Computed values

| Crystal | Symmetry | Method | Remark | Theoretical band gap [eV] |
|---|---|---|---|---|
| trigonal TiSrTeO6 | P312, No. 149 | HSE06 | - | 4.39 |
| hexagonal ZnNaP | P6_3/mmc, No. 194 | HSE06 | - | 1.93 |
| tetragonal Au2HoSi2 | I4/mmm, No. 139 | PBEsol | 4f levels left out | 0.00 |
| orthorhombic VNa3O4 | Pmn2_1, No. 31 | HSE06 | - | 5.75 |
| Ni3HfB2O8 | P21/c | r2SCAN+U | - | 3.65 |
| tetragonal NiMn2Li3P3 | P4/nmm, No. 129 | r2SCAN | - | 0.00 |
| cubic PbCaLi2 | Fm-3m, No. 225 | HSE06 | - | 0.00 |
| monoclinic BiTlTe2 | C2/m, No. 12 | r2SCAN+rVV10 | - | 0.51 |